Simulation summary

## orthorhombic Mo3Al2O12, conduction-band electrons
HSE06 results
remark: The electrons are so heavy that they may hop rather than move in bands, which the calculation assumes
thermopower S with 1e+18 carriers/cm³ at 600 K: -806 uV/K
thermopower S with 1e+19 carriers/cm³ at 600 K: -607 uV/K
thermopower S with 1e+20 carriers/cm³ at 600 K: -409 uV/K
thermopower S with 1e+21 carriers/cm³ at 600 K: -212 uV/K

## V2O5 (space group No. 62), at 300 kelvin
r²SCAN+rVV10 results
phonon frequency at which cumulative κ_lat reaches 50% of the total: 76 1/cm
phonon frequency at which cumulative κ_lat reaches 90% of the total: 384 1/cm

## TlAsF6 (space group No. 148), holes
r²SCAN + SOC results
highest power factor normalised by the relaxation time at 300 K: 22 ×10¹⁰ W/(m K² s)
highest power factor normalised by the relaxation time at 600 K: 28 ×10¹⁰ W/(m K² s)
highest power factor normalised by the relaxation time at 900 K: 28 ×10¹⁰ W/(m K² s)

## TaDyO4 (space group No. 13)
r2SCAN results
root-mean-square displacement of Dy along one axis at 298 K: 0.061 angstrom
root-mean-square displacement of Ta along one axis at 298 K: 0.055 angstrom
root-mean-square displacement of O along one axis at 298 K: 0.075 angstrom

## BeCd4Te5 (space group No. 82)
r²SCAN+rVV10 and r²SCAN results
stiffness coefficient c16: 6.3 GPa

## DyTlTe2 (space group No. 166), holes
HSE06 results
thermopower S with 1e+18 carriers/cm³ at 900 K: 419 uV/K
thermopower S with 1e+19 carriers/cm³ at 900 K: 247 uV/K
thermopower S with 1e+20 carriers/cm³ at 900 K: 97 uV/K

## cubic Na3PSe4 (space group No. 217), conduction-band electrons
r²SCAN + SOC results
thermopower S with 1e+18 carriers/cm³ at 300 K: -415 uV/K
thermopower S with 1e+19 carriers/cm³ at 300 K: -223 uV/K
thermopower S with 1e+20 carriers/cm³ at 300 K: -74 uV/K

## BaCrAsO6 (space group P312)
r²SCAN+U and HSE06 results
maximum longitudinal piezoelectric modulus e: 0.06 C m⁻²
largest longitudinal piezoelectric charge coefficient: 0.6 pC/N
maximum shear piezoelectric coefficient d: 1.2 pC/N
absolute value of the hydrostatic piezoelectric charge coefficient: 0.0 pC/N
maximum longitudinal piezoelectric voltage coefficient g_33*: 3.9 mV m/N
square of the maximum thickness-mode electromechanical coupling factor: 0.0 %